When Ir growth on Ir(111) by thermal ALD with (EtCp)Ir(chd)–NH3–H2 cycles (doses: 10 Pa for 2 s then 100 Pa for 10 s then 100 Pa for 10 s, with 5 s purges, chd: 1,3-cyclohexadiene) is calculated with a mean-field microkinetic model on rev-vdW-DF2 (worse than guessing on published processes) (remark: this model missed its lab check; the model has no sink for the precursor's carbon, so any that stays limits growth; no growth of Ir; that may be false, as this functional puts deposition too far uphill), the net Ir growth per cycle at 100 °C is 0.00 atoms/nm² and the net Ir growth per cycle at 200 °C is 0.00 atoms/nm².
When BH2N(CH3)2 adsorbed on Mo(110) is calculated with optB88-vdW//rev-vdW-DF2 (remark: the same calculation in rev-vdW-DF2 missed its lab check), the adsorption energy, with more negative values meaning stronger binding is -2.39 eV and the formation energy relative to BH3(g), NH3(g), CH4(g) and H2(g) is -2.19 eV.
We ran rev-vdW-DF2//r2SCAN+rVV10 on the reaction O-[C6H11]* + MoCl5 → O-MoCl4* + [C6H11]Cl at a full inhibitor layer of 3-hexyne (bound by hexyne + H* → C6H11*; 2.5 per nm²) on amorphous HfO2 with 6.7 OH per nm² (1.19 nm² cell) (remark: not checked against measurements; one patch of a glass that a learned potential made; the separated products may be too high) and found that its net reaction energy with reactants and products at infinite separation is -0.43 eV.
We ran LAK on r2SCAN geometries on an In atom (bonded to 5 O; to 6 O without the defect; 2.17 Å from the defect) at an O vacancy holding one H (charge -1; as H on metal; the missing O was bonded to 3 In and 1 Ga; nearest metals In at 1.6 Å, In at 1.8 Å, In at 2.2 Å, Zn at 3.5 Å and Ga at 3.6 Å) in amorphous form of InGaZnO4 (remark: such values missed their lab check, which had only other elements; a learned potential made the glass; metals trap two of the electrons, and in HSE06 such forms are almost never as stable as charge +1) and found that its QCC C_Q for In-115 is -154 MHz.
When the etch step (*O)2SiF2 + NH3(g) → (*O)SiF2(NH2) + *OH (NH3 breaking the Si-O back bond; once the site has reacted with 1 HF) on hydroxylated α-cristobalite SiO2(101) (4.9 OH/nm², single silanols) (computational cell spanning 1.63 nm² in the surface plane) is calculated with r2SCAN+rVV10 (remark: charges from the smooth valence density), the Bader effective charge of the reacting Si atom at the reaction's saddle point is 3.24 e, the Bader effective charge of the reacting O atom at the reaction's saddle point is -1.53 e, the Bader effective charge of the reacting N atom at the reaction's saddle point is -1.60 e and the Bader effective charge of the reacting H atom at the reaction's saddle point is 0.62 e.
We ran ωB97X-D3(BJ) on gaseous SeH(OMe)⁻ (doublet, anion of: hydrido(methoxo)selenium) and found that its Se Hirshfeld charge is -0.45 e, its Hirshfeld charge of the lone H atom attached to the central Se atom is -0.01 e, its sum of Hirshfeld atomic charges over the OCH3 ligand is -0.54 e, its spin population (Hirshfeld) of the selenium atom is 0.57, its Hirshfeld atomic spin population of the lone hydrogen atom on the central selenium is 0.01 and its Hirshfeld spin population on the methoxo ligand is 0.42.
When the band of the rock of CH3 bonded to Si (mixed with the antisymmetric Si-C stretch of CH3 bonded to Si; the 3rd highest in wavenumber of 3 such; 3 modes per cell) at the reacting site after the step O-H* + SiMe3(NMe2) → O-SiMe3* + HNMe2 on (OH + H)/Si(100)-(2×1) with one pair on every dimer and all pairs oriented alike along the row (cell covering 1.2 square nanometres) is calculated with r2SCAN+rVV10 (remark: not checked against measurements; this method's intensities are noisy on Si and Ge, and weak ones by twofold or more; the product may have lower forms), the absolute IR intensity A per cell (E-field perpendicular to the surface) is 0.7 km/mol.
When B-doped Σ13 (31-40)[0001] symmetric tilt grain boundary in hcp Ru (one impurity atom per 0.83 nm²) is calculated with DFT-r2SCAN (remark: only its sign was checked against measurements; the host has moments that may be an artifact), the change in Griffith work of interfacial separation per solute atom (Rice-Wang, negative if embrittling), solute at the energetically preferred site on either fracture surface is 0.04 eV and the Δ(2γ_int), solute at its most stable site on either fracture surface is 0.01 J m⁻².
We ran LAK on Nb3B3C (space group Cmcm) (r2SCAN structure, axes c < a < b) and found that its ballistic conductance per unit area across the (111) plane is 0.507 ×10¹⁵ S/m².
When the aqueous reaction of water with the GaP model cluster Ga(OH)2(H2O)-PH2 that breaks the Ga–P bond (no further explicit waters, etchant at 1 mol/L, hydrolysis) is calculated with ωB97M-V/SMD//B3LYP-D4 (remark: this method missed its lab check; in ωB97M-V/SMD it lies below a neighboring minimum, so is no barrier from that side; includes the metal's uptake of water; the metal may hold too few waters), the G(TS2) − G(separated reactants) for the Ga–P bond-breaking step at 25 °C is 12.2 kJ mol⁻¹.
We ran r2SCAN-D4//ωB97X-D3(BJ) on the fragmentation of an isolated ReO(OH) molecule into ReO⁻ and OH upon electron attachment (remark: not checked against measurements) and found that its thermodynamic threshold energy at 0 K is 3.64 eV.
When the bound O–vacancy pair, with the vacancy on the Ta site, in TaC (space group No. 225) is calculated with r2SCAN+rVV10 on rescaled r2SCAN geometries (remark: not checked against measurements), the log₁₀(N_vac/N_host) for a trapped O fraction of 0.5 at T = 100 °C is -41.2, the log₁₀(N_vac/N_host) for a trapped O fraction of 0.5 at T = 400 °C is -23.5 and the log₁₀(N_vac/N_host) for a trapped O fraction of 0.5 at T = 800 °C is -15.3.
We ran DFT-PBEsol on diffusion of the Ru self-interstitial along the Σ9 (221)[1-10] symmetric tilt grain boundary in CsCl-type RuAl (remark: not checked against measurements) and found that its Em along [1-10] is 0.39 eV.
When the mean spectrum of 32 random O atoms in amorphous mixed oxide of indium, gallium and zinc in the atomic proportions 1:1:2 (1 eV-broadened spectrum of the pristine material, energy-calibrated to the exp. ZnO peak) is calculated with r2SCAN with a full core hole (remark: such values missed their lab check; a learned potential made the glass), the onset energy of the oxygen K-edge NEXAFS spectrum at the 0.25 Mb level is 532.02 eV, the O K-edge XAS intensity-weighted average energy (IWAE, 528–548 eV) is 538.56 eV and the O K-edge NEXAFS peak energy (sole peak) is 534.5 eV.
When outward diffusion of N at the Ni/Si-terminated NiSi(111) surface (axes b < a < c, the most weakly bound atom of an adsorbed layer of 5.2 N atoms/nm² (4 per cell), with the others left on the surface, from its most stable site 2.15 to 4.3 Å deep to that up to 2.15 Å deep) is calculated with BEEF-vdW on rescaled rev-vdW-DF2 geometries (remark: not checked against measurements; the layer reconstructs the surface, and other reconstructions may be lower), the overall energy barrier without zero-point correction is 0.85 eV.
When dissociative electron capture by gaseous OsOF3 to give OsOF2 + F⁻ is calculated with PBE0-D3(BJ)//ωB97X-D3(BJ) (remark: not checked against measurements), the thermodynamic threshold energy at 0 K is 0.36 eV.